Computed values

1. RbSc4As3Te2 (space group R-3m): r²SCAN bulk modulus 59 GPa
2. Pd2LaBa (space group P21/m, No. 11): r²SCAN density 7.20 g/cm³, energy above competing phases -3 meV/atom, cohesive energy 4.26 eV/atom, states at Fermi level 0.63 per eV per atom
3. CoY3 (space group Pnma, No. 62): r²SCAN volume 26.4 Å³/atom
4. Ta6Ba3Si4O26(0001) surface (space group P-62m, No. 189): r²SCAN surface energy 1.17 J/m2